formula; space group; theory; μ_spin(Eu) [μ_B]; experiment
rock-salt EuSe; -; r2SCAN0; 6.95; ordered moment = 6.96 μB (NaCl type, for Eu, extrapolated to 0 K)
Li2EuGeS4; I-42m; revPBE+D3; 6.78; -